Calculated properties

crystal	space group	theory	mass density [g cm⁻³]	ΔE vs. competing phases [meV per atom]	cohesion energy [eV atom⁻¹]
tetragonal calcium iron sulfide CaFe2S4	I422	DFT (r2SCAN)	3.12	41	4.36